Os_C in diamond (carbon) (charge -1, spin 1/2, about C3v symmetry, nucleus: C with 3 C at 1.49 to 1.52 Å and 1 Os at 1.85 Å, 1.85 Å from the atom with the most spin, mean of 3 alike) was studied in HSE06, where its A_iso(¹³C) equals -3.27 MHz, its axial component b of the carbon-13 hyperfine tensor (A∥ = a + 2b) equals 2.23 MHz, its N↑ − N↓ in the atom's Voronoi cell equals 0.032 electrons and its l = 1 component of the spin population in the atom's PAW sphere equals 0.006 electrons. Within r²SCAN on HSE06 geometries, the Ga_Si-Cl_C complex in 4H-silicon carbide (4H polytype, charge +1, spin 1/2, on the hexagonal site of C and the hexagonal site of Si, about Cs symmetry, nucleus: C with 4 Si at 1.88 to 1.90 Å, 4.39 Å from the atom with the most spin) (remark: in a test radical the isotropic part was over 25% off the all-electron value) is found to have an A_iso(¹³C) of 20.1 MHz and an axial component b of the carbon-13 hyperfine tensor (A∥ = a + 2b) of 1.75 MHz. Within r²SCAN on HSE06 geometries, the Li_Ga-C_O complex in monoclinic gallium(III) oxide (charge +1, spin 1/2, on the Ga site with 6 O at a mean 2.00 Å and the O site with 4 Ga at a mean 2.01 Å, about Cs symmetry, nucleus: C with 2 O at 1.39 Å, 1 Ga at 2.01 Å and 1 Li at 2.11 Å, part of the defect and with the most spin) (remark: this charge is never the stable one; in a test radical the isotropic part was over 25% off the all-electron value) is found to have an A_iso(¹³C) of 210 MHz and an axial component b of the carbon-13 hyperfine tensor (A∥ = a + 2b) of 71.9 MHz.